Computed values

## α-cristobalite SiO2(101) with 4.9 single silanols per nm², reaction O-Hf(NEt2)3* + H → O-Hf(NEt2)2* + HNEt2 (ligand's removal by a hydrogen atom; following O-H* + Hf(NEt2)4 → O-Hf(NEt2)3* + HNEt2; the grafted Hf is bonded to one O and one OH of the surface), 1.63 nm² cell
RPBE//r2SCAN+rVV10 results
remark: not checked against measurements; a lower path may exist
E_a from the start of the path: 0.35 eV
transition state energy with respect to the isolated reactants: 0.43 eV
reverse barrier from the adsorbed products: 1.18 eV
overall energy barrier including desorption (largest rise from any state to a later one): 0.43 eV